Relaxed structures from a DFT study of the gas-phase abstraction Ga(C2H5)3 + CH3 → Ga(CH3CH)(C2H5)2 + CH4

They can include metastable forms and fragments. Learned potentials proposed many of the starting structures.

The reactants' complex (7 C, 1 Ga and 18 H atoms, doublet), relaxed in ωB97X-D3(BJ):
26
pbc="F F F"
Ga -0.249 -0.082 0.39
C 0.304 -1.985 0.522
H -0.341 -2.452 1.291
H 0.054 -2.51 -0.417
C 1.779 -2.191 0.883
H 2.034 -1.695 1.835
H 2.05 -3.256 0.987
H 2.449 -1.763 0.117
C -1.996 0.371 -0.437
H -1.952 1.388 -0.864
H -2.731 0.438 0.388
C -2.479 -0.638 -1.485
H -3.469 -0.382 -1.901
H -2.556 -1.654 -1.062
H -1.78 -0.705 -2.337
C 0.705 1.286 1.468
H 1.79 1.084 1.45
H 0.402 1.129 2.521
C 0.415 2.732 1.052
H 0.737 2.929 0.015
H -0.664 2.956 1.094
H 0.927 3.472 1.692
C 1.101 0.368 -1.735
H 2.058 0.502 -1.225
H 0.53 1.25 -2.035
H 0.881 -0.592 -2.207
